We ran DFT (r2SCAN) on cubic ordered Ba0.75Sr0.25O (space group Pm-3m) (shear strain of +1.5% between the [110] and [001] directions) (remark: without LO-TO splitting) and found that its highest zone-center phonon frequency is 235 cm⁻¹.
When Pd2Cl5F3 (space group Cm) (-2.4% biaxial strain in the (001) plane) is calculated with DFT (PBEsol) (remark: without LO-TO splitting), the highest zone-center phonon frequency is 611 cm⁻¹.
We ran DFT (PBEsol) on rhombohedral YPd2Al (space group R-3m) (remark: without LO-TO splitting) and found that its highest zone-center phonon frequency is 299 cm⁻¹.
When AgSeO3 (space group P-1) is calculated with r2SCAN+D3(BJ) (remark: doubtful: it relaxed to a cell whose proportions differ from the given one's by over 8%; without LO-TO splitting), the highest zone-center phonon frequency is 784 cm⁻¹.
When monoclinic Y2SSe2 (space group C2/m) is calculated with PET-MAD-S 1.6 (machine-learned potential) (remark: without LO-TO splitting), the highest zone-center phonon frequency is 265 cm⁻¹.
When AgAuCuSbTe4 (space group P222) is calculated with PET-MAD-S 1.6 (machine-learned potential) (remark: without LO-TO splitting), the highest zone-center phonon frequency is 158 cm⁻¹.
When chalcopyrite BeSiN2 (at 2.5 GPa) is calculated with DFT (r2SCAN) (remark: without LO-TO splitting), the highest zone-center phonon frequency is 912 cm⁻¹.
When hexagonal HfZrNbN3 (space group P-6m2) is calculated with DFT (PBEsol) (remark: without LO-TO splitting), the highest zone-center phonon frequency is 652 cm⁻¹.